Simulation summary

We ran r²SCAN on AgBi2RuO8 in Cmmm and found that its field gradient Vzz (Ru) is -5.11 ×10²¹ V/m², its field gradient's asymmetry (Ru) is 0.67, its quadrupole coupling size (Ru) is 56.9 MHz and its highest NQR line (Ru) is 15.9 MHz.
When NaYTe4O10 in P42/nbc is calculated with r²SCAN, the electron mass (in the ab plane) is 1.3 m_e and the electron mass (along c) is 0.27 m_e.
We ran r²SCAN on Ag5SnSe6 in C2/m and found that its resistivity times mean free path along worst axis is 32.8 ×10⁻¹⁶ Ω m².
When Sr2UF8 in C2/m is calculated with r2SCAN+U shifted to the HSE06 gap, the refractive index at 589 nm (along b) is 1.58, the refractive index at 589 nm (nearly perpendicular to the bc plane) is 1.58 and the refractive index at 589 nm (at 8° from c) is 1.60.
We ran r²SCAN on Pt6CuAl in P4/mmm and found that its reflectance (450 nm) is 60 %, its reflectance (550 nm) is 66 %, its reflectance (633 nm) is 64 % and its reflectance (650 nm) is 64 %.
When Sr2MnPdO6 in R-3 is calculated with HSE06, the calculated band gap is 0.9 eV.
We ran r²SCAN on Mg4GaAl in Amm2 and found that its reflectance (450 nm) is 86 %, its reflectance (550 nm) is 85 %, its reflectance (633 nm) is 85 % and its reflectance (650 nm) is 85 %.
When VNi14Si in P4/mmm is calculated with r²SCAN, the volume is 11 Å³ per atom.